Calculated properties

crystal & space group & functional & remark & ΔE_mix vs. Cmmm Mo5Sn and Cmmm V5Sn [meV per atom] \\
\hline
V4MoSn & No. 38 & mBEEF & doubtful: it includes the strain energy of another functional's geometry & -61.57 \\